DFT results

[SCAN+rVV10] I4MgV (space group No. 166), ε_[11-20] = +1.2%, uniaxial: largest spin moment on one atom = 2.683 μB
[MS-PBEl] CaFeO4 (space group No. 82), lattice fixed to that of CaRuO4: largest spin moment on one atom = 1.149 μB
[TASK] GdO4Sb (space group No. 13): largest spin moment on one atom = 6.747 μB
[MS-PBEl] F6FeGe (space group No. 148): largest spin moment on one atom = 3.736 μB
[r²SCAN+rVV10] Mg3NiO4 (space group No. 221): largest spin moment on one atom = 1.570 μB
[HISS] Rb2LiMoF6 (space group Fm-3m), on the lattice of K2LiMoF6: largest spin moment on one atom = 1.996 μB
[optB88-vdW] NaLi2MoF6 (space group R-3), +1.5% uniaxial strain along [0001]: largest spin moment on one atom = 2.539 μB
[HSE06+D3(BJ)] F6O2Rh (space group No. 2): largest spin moment on one atom = 1.465 μB
[r2SCAN] AlCoF6 (space group No. 148): largest spin moment on one atom = 3.229 μB
[PBEsol] hexagonal perovskite Cl3CsV (remark: not the ground state): largest spin moment on one atom = 2.009 μB; vs experiment: ordered moment = 1.9 μB (CsNiCl3 type, single crystal, for V, extrapolated to 0 K)
[PBEsol+SOC] CoCu2In2 (space group P3m1), at 8 GPa (remark: doubtful): largest spin moment on one atom = 0.048 μB
[r²SCAN+rVV10] CaCoS2O8 (space group C2/m): largest spin moment on one atom = 2.651 μB
[rVV10] CrF6GeIn (space group No. 143), ε_[11-20] = +0.75%, uniaxial: largest spin moment on one atom = 2.473 μB, energy relative to the unstrained cell = 0.114 meV/atom, uniaxial stress, positive in tension = 0.295 GPa
[vdW-DF-cx+U] MnAl2S2Se2 (space group P1): largest spin moment on one atom = 4.559 μB
[LDA] defect chalcopyrite Ga2MnS4: largest spin moment on one atom = 4.489 μB
[HSE12s] paramontroseite O2V, under biaxial strain of -2.4% in the (010) plane: largest spin moment on one atom = 0.874 μB, energy relative to the unstrained cell = 9.939 meV/atom, mean in-plane stress, positive in tension = -5.810 GPa